DFT results

Task: estimate the HSE06@PBE result for Al$_{2}$InN$_{3}$ [Cm, No. 8].
Answer: calculated E$_{g}$ 3.12 eV

Q: What does r2SCAN give for a (010)-oriented cementite-type Pd$_{3}$P surface (11.1 Å thick)?
A: The calculated E$_{g}$ is 0.00 eV.
Experimentally, bulk Pd3P (Fe3C type, oP16, Pnma) has a band gap of 0 eV (a metal, no gap).

Task: estimate the LDA result for Pd$_{2}$Pt$_{3}$ [C2/m, No. 12].
Answer: calculated E$_{g}$ 0.00 eV

Task: estimate the PBE result for a (110)-oriented rock-salt HfC surface (6.5 Å thick).
Answer: calculated E$_{g}$ 0.00 eV

Q: What does PW91 give for Al$_{4}$CuPt [I422, No. 97]?
A: The calculated E$_{g}$ is 0.00 eV.

Q: What does PBEsol give for HfZr2TiO8 [I-42m]?
A: The calculated E$_{g}$ is 3.40 eV.

Task: estimate the LDA result for the (0001) surface of trigonal Te [P3121] (11.9 Å film).
Answer: calculated E$_{g}$ 0.25 eV
As measured, bulk Te (P3121) has a band gap of 0.33 eV (0 K).

Task: estimate the PBE result for Pd$_{3}$Li$_{2}$SN$_{8}$ [R$\bar{3}$m, No. 166].
Answer: calculated E$_{g}$ 0.00 eV